Computed values

Q: What does PBEsol on HSE06 geometries give for niobium replacing zirconium next to an interstitial hydrogen atom in m-zirconium dioxide (charge +1, spin 1/2, about C1 symmetry, nucleus: Zr with 7 O at 2.05 to 2.26 Å, 3.54 Å from the atom with the most spin) (remark: not checked against measurements)?
A: The quadrupolar coupling constant of ⁹¹Zr is -21.6 MHz.